Relaxed structures from a DFT study of interstitial Li at the As core of the Lomer edge dislocation in GaAs (F-43m)

They can include metastable forms and reference structures, such as a clean host or a free molecule. Learned potentials proposed many of the starting structures, and made any amorphous part.

The defect in the dipole's cell (As280Ga280Li, charge -1), relaxed in r2SCAN:
561
Lattice="19.9079 -20.1493 -2.0116 19.9108 20.1493 1.9971 0 0 16.0337" pbc="T T T"
Ga 19.967 -17.999 -0.002
As 22.056 -16.562 -0.005
As 18.099 -16.494 -0.004
Ga 24.438 -12.282 -0.005
Ga 20.448 -12.245 -0.005
Ga 16.547 -12.144 -0.005
Ga 12.631 -11.984 -0.005
As 26.513 -10.884 -0.003
As 18.533 -10.756 -0.005
As 22.459 -10.81 -0.006
As 10.615 -10.679 -0.004
As 14.638 -10.683 -0.005
Ga 8.633 -6.679 -0.002
Ga 12.597 -6.679 -0.004
Ga 16.497 -6.568 -0.005
Ga 20.369 -6.477 -0.006
Ga 24.39 -6.465 -0.005
Ga 28.518 -6.36 -0.016
Ga 32.53 -6.36 -0.019
As 10.615 -5.366 -0.002
As 6.728 -5.228 -0.002
As 14.503 -5.229 -0.003
As 18.352 -5.04 -0.005
As 22.316 -5.029 -0.004
As 26.361 -4.977 -0.001
As 34.688 -4.978 -0.004
Ga 9.4 -1.242 -0.002
Ga 11.832 -1.243 -0.002
Ga 5.563 -0.824 0.001
Ga 15.668 -0.824 -0.004
Ga 1.562 -0.741 0.001
Ga 19.67 -0.742 -0.005
Ga 23.681 -0.701 -0.005
Ga 37.372 -0.701 -0.011
Ga 27.63 -0.575 0.001
Ga 33.431 -0.568 -0.004
As 30.524 -4.844 0.071
Ga 30.543 -1.617 0.197
As 19.573 -19.399 2
Ga 18.305 -15.085 2.003
Ga 22.266 -15.139 2
As 20.339 -13.666 2
As 24.352 -13.737 1.999
As 16.478 -13.521 2
Ga 18.533 -9.362 1.999
Ga 22.463 -9.362 1.998
Ga 26.517 -9.384 1.999
Ga 30.525 -9.389 2
Ga 10.615 -9.336 2
Ga 14.627 -9.337 1.999
As 8.606 -8.021 2.002
As 12.624 -8.021 2
As 16.578 -7.937 2
As 20.472 -7.902 1.999
As 24.47 -7.928 1.998
As 28.515 -7.868 2.004
Ga 10.615 -4.033 2.002
Ga 6.849 -3.867 2.003
Ga 14.383 -3.868 2.001
Ga 18.148 -3.627 1.999
Ga 22.102 -3.596 1.998
Ga 26.184 -3.494 1.991
Ga 34.868 -3.497 1.989
As 8.793 -2.515 2.002
As 12.438 -2.517 2.003
As 5.13 -2.215 2.005
As 16.101 -2.215 2
As 20.027 -2.146 1.999
As 24.014 -2.114 1.997
As 37.037 -2.114 1.992
As 28.104 -1.953 1.977
As 32.955 -1.948 1.97
Ga 8.189 1.91 2.006
Ga 13.043 1.909 2.002
Ga 4.065 2.1 2.007
Ga 17.168 2.1 2.001
Ga 21.174 2.15 2.001
Ga 25.095 2.233 2.012
Ga 35.958 2.235 2.009
Ga 28.792 2.671 2.003
Ga 32.259 2.671 2.002
As 10.616 3.107 2.005
As 6.248 3.468 2.006
As 14.984 3.467 2.003
As 19.084 3.587 2.001
As 23.042 3.654 2
As 26.768 3.929 1.995
As 34.283 3.929 1.993
As 30.525 4.27 1.991
Ga 8.604 7.722 2.006
Ga 12.629 7.721 2.004
Ga 16.703 7.867 2.003
Ga 20.694 7.904 1.999
Ga 24.594 8.005 1.996
Ga 28.51 8.165 1.994
As 10.617 9.243 2.008
As 14.628 9.264 2.006
As 18.682 9.339 2.001
As 22.608 9.394 1.997
As 26.503 9.466 1.995
Ga 24.644 13.582 1.996
Ga 16.752 13.684 2.003
Ga 20.772 13.672 1.999
As 18.825 15.12 2.001
As 22.789 15.109 1.998
Li 30.529 -3.35 2.188
Ga 19.96 -18.001 4.005
As 22.052 -16.564 4.003
As 18.09 -16.5 4.007
Ga 24.438 -12.282 4.002
Ga 20.448 -12.244 4.004
Ga 16.546 -12.144 4.004
Ga 12.63 -11.983 4.004
As 26.513 -10.885 4.002
As 18.533 -10.756 4.004
As 22.459 -10.81 4.002
As 10.615 -10.677 4.005
As 14.638 -10.682 4.004
Ga 8.633 -6.679 4.006
Ga 12.598 -6.678 4.004
Ga 16.498 -6.567 4.004
Ga 20.37 -6.476 4.003
Ga 24.397 -6.459 3.999
Ga 28.515 -6.398 4.047
Ga 32.535 -6.399 4.046
As 10.615 -5.366 4.006
As 6.728 -5.228 4.007
As 14.503 -5.228 4.005
As 18.353 -5.04 4.003
As 22.318 -5.029 4
As 26.375 -4.978 3.99
As 30.525 -4.95 4.016
As 34.675 -4.979 3.988
Ga 9.399 -1.241 4.007
Ga 11.832 -1.243 4.007
Ga 5.561 -0.824 4.01
Ga 15.67 -0.823 4.005
Ga 1.555 -0.741 4.011
Ga 19.677 -0.741 4.004
Ga 23.705 -0.695 4.001
Ga 37.346 -0.695 3.997
Ga 27.742 -0.606 3.978
Ga 33.308 -0.604 3.976
As 7.755 0.528 4.009
As 13.476 0.528 4.006
As 3.688 0.696 4.011
As 17.543 0.696 4.004
As 21.567 0.75 4.003
As 25.577 0.847 4.013
As 35.475 0.848 4.007
As 29.276 1.324 3.999
As 31.773 1.325 3.998
Ga 10.616 4.636 4.009
Ga 6.409 4.912 4.01
Ga 14.824 4.911 4.007
Ga 18.875 5.01 4.005
Ga 22.837 5.064 4.006
Ga 26.677 5.301 4.001
Ga 34.374 5.302 3.998
Ga 30.526 5.569 3.997
As 8.584 6.215 4.01
As 12.649 6.214 4.009
As 16.789 6.412 4.007
As 20.802 6.483 4.005
As 24.662 6.629 4
As 28.516 6.832 3.998
As 32.535 6.832 3.996
Ga 14.625 10.765 4.008
Ga 18.679 10.786 4.005
Ga 22.609 10.788 4.001
Ga 26.514 10.812 4
As 16.672 12.221 4.007
As 20.669 12.247 4.003
As 24.563 12.213 4
As 12.627 12.281 4.014
Ga 22.994 16.522 4.003
Ga 19.04 16.554 4.004
As 21.116 18.004 4.003
As 19.557 -19.404 6.006
Ga 18.301 -15.088 6.009
Ga 22.263 -15.141 6.007
As 20.336 -13.668 6.008
As 24.349 -13.739 6.006
As 16.476 -13.522 6.008
Ga 18.532 -9.362 6.008
Ga 22.461 -9.362 6.005
Ga 26.497 -9.411 6.02
Ga 10.615 -9.334 6.009
Ga 14.627 -9.336 6.007
As 8.606 -8.02 6.011
As 12.624 -8.02 6.009
As 16.578 -7.936 6.008
As 20.471 -7.901 6.007
As 24.468 -7.929 6.003
As 28.495 -7.913 6.027
Ga 10.615 -4.033 6.01
Ga 6.845 -3.866 6.011
Ga 14.387 -3.867 6.009
Ga 18.159 -3.627 6.006
Ga 22.129 -3.596 6.002
Ga 26.226 -3.523 5.988
Ga 30.524 -3.472 5.97
Ga 34.824 -3.523 5.986
As 8.792 -2.515 6.011
As 12.44 -2.517 6.011
As 5.123 -2.216 6.013
As 16.108 -2.216 6.008
As 20.044 -2.149 6.006
As 24.054 -2.118 6.001
As 36.996 -2.118 5.996
As 28.22 -2.03 5.973
As 32.83 -2.031 5.97
Ga 8.187 1.909 6.014
Ga 13.044 1.909 6.011
Ga 4.061 2.099 6.015
Ga 17.171 2.099 6.009
Ga 21.181 2.148 6.008
Ga 25.105 2.22 6.014
Ga 35.947 2.22 6.008
Ga 28.793 2.672 5.994
Ga 32.258 2.671 5.993
As 10.616 3.106 6.013
As 6.245 3.467 6.014
As 14.986 3.466 6.011
As 19.088 3.585 6.009
As 23.051 3.649 6.011
As 26.768 3.928 6.004
As 34.282 3.927 6.001
As 30.526 4.271 6.001
Ga 8.604 7.721 6.015
Ga 12.63 7.721 6.014
Ga 16.703 7.867 6.01
Ga 20.694 7.905 6.008
Ga 24.594 8.005 6.005
Ga 28.511 8.166 6.002
As 10.617 9.242 6.014
As 14.628 9.264 6.012
As 18.682 9.339 6.009
As 22.608 9.394 6.006
As 26.503 9.467 6.004
Ga 24.644 13.583 6.005
Ga 16.746 13.69 6.007
Ga 20.771 13.673 6.008
As 18.823 15.12 6.006
As 22.788 15.109 6.006
Ga 19.954 -18.003 8.009
As 22.047 -16.566 8.01
As 18.079 -16.508 8.008
Ga 24.43 -12.292 8.014
Ga 20.448 -12.244 8.009
Ga 16.545 -12.143 8.01
Ga 12.63 -11.981 8.011
As 26.505 -10.902 8.018
As 18.532 -10.756 8.011
As 22.458 -10.81 8.009
As 10.615 -10.676 8.013
As 14.637 -10.681 8.012
Ga 8.633 -6.678 8.015
Ga 12.598 -6.678 8.013
Ga 16.499 -6.567 8.012
Ga 20.371 -6.476 8.01
Ga 24.385 -6.47 8.007
Ga 28.47 -6.392 8.012
Ga 32.58 -6.393 8.011
As 10.615 -5.366 8.014
As 6.727 -5.227 8.015
As 14.504 -5.228 8.014
As 18.355 -5.04 8.011
As 22.32 -5.029 8.008
As 26.36 -4.977 8.002
As 34.69 -4.978 8
As 30.525 -4.867 8.03
Ga 9.399 -1.241 8.015
Ga 11.833 -1.242 8.015
Ga 5.555 -0.824 8.017
Ga 15.676 -0.824 8.012
Ga 1.542 -0.743 8.017
Ga 19.689 -0.743 8.011
Ga 23.728 -0.701 8.005
Ga 37.323 -0.701 8
Ga 27.822 -0.642 7.982
Ga 33.229 -0.641 7.979
As 7.751 0.527 8.017
As 13.479 0.527 8.014
As 3.68 0.694 8.018
As 17.551 0.694 8.011
As 21.582 0.745 8.01
As 25.619 0.818 8.005
As 35.432 0.819 7.998
As 29.28 1.333 8
As 31.77 1.333 7.999
Ga 10.616 4.632 8.017
Ga 6.406 4.909 8.018
Ga 14.827 4.909 8.015
Ga 18.878 5.008 8.012
Ga 22.84 5.061 8.013
Ga 26.68 5.301 8.006
Ga 34.371 5.301 8.003
Ga 30.526 5.57 8.005
As 8.583 6.211 8.018
As 12.65 6.21 8.017
As 16.791 6.41 8.014
As 20.805 6.481 8.012
As 24.664 6.628 8.008
As 28.517 6.833 8.007
As 32.535 6.833 8.005
Ga 10.617 10.737 8.028
Ga 14.645 10.737 8.029
Ga 18.68 10.787 8.012
Ga 22.61 10.788 8.01
Ga 26.515 10.813 8.008
As 12.647 12.236 8.037
As 16.673 12.219 8.011
As 20.67 12.248 8.011
As 24.564 12.213 8.009
Ga 22.983 16.523 8.01
Ga 19.013 16.553 8.009
As 21.098 18.001 8.01
As 19.562 -19.403 10.014
Ga 18.304 -15.085 10.006
Ga 22.261 -15.144 10.014
As 20.338 -13.667 10.011
As 24.346 -13.744 10.017
As 16.477 -13.521 10.014
Ga 18.532 -9.362 10.015
Ga 22.459 -9.366 10.014
Ga 26.498 -9.405 10.016
Ga 10.615 -9.335 10.018
Ga 14.627 -9.336 10.016
As 8.606 -8.02 10.019
As 12.624 -8.02 10.017
As 16.578 -7.936 10.016
As 20.471 -7.902 10.014
As 24.466 -7.931 10.013
As 28.506 -7.891 10.015
Ga 10.615 -4.033 10.019
Ga 6.845 -3.866 10.019
Ga 14.387 -3.866 10.018
Ga 18.161 -3.627 10.015
Ga 22.133 -3.598 10.013
Ga 26.225 -3.529 10.01
Ga 34.825 -3.529 10.008
Ga 30.525 -3.365 10.007
As 8.792 -2.515 10.019
As 12.44 -2.517 10.019
As 5.121 -2.216 10.021
As 16.11 -2.216 10.017
As 20.048 -2.149 10.015
As 24.06 -2.119 10.012
As 36.99 -2.119 10.008
As 28.221 -2.024 10.008
As 32.83 -2.024 10.006
Ga 8.185 1.908 10.021
Ga 13.046 1.907 10.018
Ga 4.057 2.097 10.022
Ga 17.175 2.097 10.016
Ga 21.186 2.146 10.012
Ga 25.121 2.205 10.006
Ga 35.93 2.206 9.999
Ga 28.791 2.669 10.006
Ga 32.26 2.669 10.004
As 10.616 3.103 10.02
As 6.243 3.465 10.021
As 14.989 3.464 10.018
As 19.093 3.583 10.015
As 23.061 3.64 10.012
As 26.77 3.927 10.009
As 34.281 3.927 10.007
As 30.525 4.267 10.007
Ga 8.601 7.71 10.026
Ga 12.633 7.71 10.025
Ga 16.711 7.857 10.022
Ga 20.694 7.905 10.014
Ga 24.595 8.006 10.011
Ga 28.511 8.168 10.01
As 10.617 9.229 10.028
As 14.636 9.247 10.027
As 18.683 9.338 10.016
As 22.609 9.394 10.013
As 26.503 9.468 10.012
Ga 24.643 13.583 10.013
Ga 16.758 13.679 10.015
Ga 20.771 13.673 10.015
As 18.821 15.121 10.014
As 22.786 15.109 10.015
Ga 19.964 -18.001 12.016
As 22.053 -16.565 12.019
As 18.1 -16.492 12.01
Ga 24.434 -12.287 12.019
Ga 20.446 -12.246 12.017
Ga 16.546 -12.145 12.018
Ga 12.63 -11.984 12.02
As 26.509 -10.892 12.02
As 18.532 -10.757 12.019
As 22.457 -10.811 12.018
As 10.615 -10.678 12.021
As 14.637 -10.683 12.019
Ga 8.633 -6.678 12.023
Ga 12.598 -6.678 12.021
Ga 16.498 -6.567 12.021
Ga 20.369 -6.478 12.019
Ga 24.381 -6.472 12.019
Ga 28.458 -6.404 12.021
Ga 32.591 -6.403 12.02
As 10.615 -5.365 12.023
As 6.727 -5.227 12.023
As 14.503 -5.228 12.022
As 18.354 -5.04 12.02
As 22.318 -5.029 12.019
As 26.355 -4.978 12.02
As 34.694 -4.977 12.018
As 30.525 -4.892 11.974
Ga 9.399 -1.241 12.023
Ga 11.833 -1.242 12.023
Ga 5.556 -0.824 12.026
Ga 15.675 -0.824 12.021
Ga 1.545 -0.743 12.026
Ga 19.686 -0.744 12.019
Ga 23.721 -0.7 12.016
Ga 37.33 -0.699 12.011
Ga 27.804 -0.629 12.019
Ga 33.248 -0.628 12.017
As 7.752 0.527 12.026
As 13.479 0.527 12.023
As 3.682 0.694 12.027
As 17.549 0.694 12.02
As 21.578 0.746 12.017
As 25.608 0.825 12.013
As 35.444 0.827 12.006
As 29.28 1.333 12.012
As 31.771 1.333 12.011
Ga 10.616 4.628 12.026
Ga 6.405 4.906 12.027
Ga 14.828 4.905 12.023
Ga 18.88 5.005 12.02
Ga 22.838 5.063 12.01
Ga 26.679 5.303 12.011
Ga 34.372 5.303 12.009
Ga 30.526 5.569 12.01
As 8.582 6.206 12.028
As 12.65 6.205 12.027
As 16.794 6.404 12.025
As 20.804 6.482 12.016
As 24.663 6.628 12.014
As 28.517 6.833 12.013
As 32.534 6.833 12.011
Ga 10.617 10.738 12.029
Ga 14.643 10.745 12.025
Ga 18.683 10.783 12.021
Ga 22.61 10.788 12.017
Ga 26.514 10.813 12.017
As 16.675 12.218 12.021
As 20.669 12.248 12.019
As 24.563 12.214 12.017
As 12.635 12.259 12.026
Ga 22.981 16.522 12.019
Ga 19.009 16.552 12.019
As 21.094 18 12.019
As 19.584 -19.397 14.024
Ga 18.304 -15.085 14.022
Ga 22.265 -15.14 14.024
As 20.339 -13.667 14.023
As 24.351 -13.738 14.025
As 16.477 -13.521 14.024
Ga 18.532 -9.363 14.024
Ga 22.46 -9.365 14.023
Ga 26.503 -9.399 14.022
Ga 10.615 -9.336 14.026
Ga 14.627 -9.337 14.024
As 8.606 -8.021 14.027
As 12.624 -8.021 14.025
As 16.578 -7.937 14.024
As 20.471 -7.902 14.023
As 24.466 -7.93 14.024
As 28.505 -7.888 14.029
Ga 10.615 -4.033 14.027
Ga 6.847 -3.867 14.028
Ga 14.386 -3.867 14.026
Ga 18.155 -3.628 14.024
Ga 22.119 -3.599 14.025
Ga 26.197 -3.528 14.032
Ga 30.517 -3.522 14.023
Ga 34.854 -3.527 14.031
As 8.792 -2.515 14.027
As 12.439 -2.517 14.027
As 5.125 -2.216 14.031
As 16.106 -2.215 14.026
As 20.039 -2.148 14.025
As 24.038 -2.114 14.024
As 37.012 -2.114 14.019
As 28.176 -2.016 14.031
As 32.874 -2.014 14.03
Ga 8.188 1.908 14.03
Ga 13.044 1.908 14.027
Ga 4.063 2.098 14.03
Ga 17.17 2.098 14.024
Ga 21.177 2.148 14.02
Ga 25.093 2.234 13.994
Ga 35.96 2.237 13.987
Ga 28.79 2.676 14.012
Ga 32.261 2.676 14.011
As 10.616 3.103 14.03
As 6.246 3.465 14.031
As 14.986 3.465 14.028
As 19.087 3.584 14.025
As 23.042 3.655 14.015
As 26.766 3.931 14.015
As 34.285 3.932 14.013
As 30.525 4.271 14.016
Ga 8.601 7.714 14.031
Ga 12.632 7.714 14.029
Ga 16.707 7.861 14.026
Ga 20.695 7.903 14.022
Ga 24.595 8.005 14.019
Ga 28.511 8.165 14.018
As 10.616 9.235 14.033
As 14.631 9.257 14.029
As 18.684 9.337 14.025
As 22.608 9.393 14.021
As 26.503 9.466 14.02
Ga 24.644 13.583 14.021
Ga 16.761 13.678 14.027
Ga 20.772 13.672 14.024
As 18.824 15.121 14.025
As 22.787 15.109 14.023
As 7.756 0.528 16.035
As 13.475 0.528 16.032
As 3.692 0.696 16.036
As 17.539 0.696 16.029
As 21.557 0.752 16.027
As 25.526 0.876 16.011
As 35.532 0.88 16.005
As 29.261 1.335 16.02
As 31.79 1.336 16.02
Ga 10.616 4.633 16.034
Ga 6.407 4.91 16.035
Ga 14.825 4.909 16.032
Ga 18.876 5.009 16.029
Ga 22.837 5.063 16.026
Ga 26.677 5.3 16.024
Ga 34.375 5.301 16.021
Ga 30.526 5.57 16.022
As 8.583 6.212 16.036
As 12.649 6.211 16.035
As 16.789 6.411 16.032
As 20.802 6.482 16.027
As 24.663 6.628 16.024
As 28.515 6.831 16.023
As 32.536 6.831 16.021
Ga 10.617 10.746 16.034
Ga 14.639 10.75 16.032
Ga 18.682 10.783 16.03
Ga 22.61 10.787 16.026
Ga 26.514 10.812 16.024
As 16.676 12.219 16.032
As 20.67 12.247 16.028
As 24.564 12.213 16.025
As 12.636 12.261 16.039
Ga 22.987 16.522 16.028
Ga 19.023 16.55 16.031
As 21.103 18.002 16.029
